Computed values

Formula, Space group, Method, Volume per atom [Å³/atom]
monoclinic Ge1 Hf1 O8 Zr2, "P2/m, No. 10", PBEsol, 11.8